Computed values

GaAlSiO4 (space group R3c) / r²SCAN / total magnetic moment per atom: 0.00 Bohr magnetons per atom
TaGeAs (space group P4/nmm) / GGA-PBEsol / total magnetic moment per atom: 0.00 Bohr magnetons per atom
TiCuSiTe (space group P4/nmm) / r²SCAN / total magnetic moment per atom: 0.00 Bohr magnetons per atom
ScNb2O (space group P4/nmm) / r²SCAN / total magnetic moment per atom: 0.00 Bohr magnetons per atom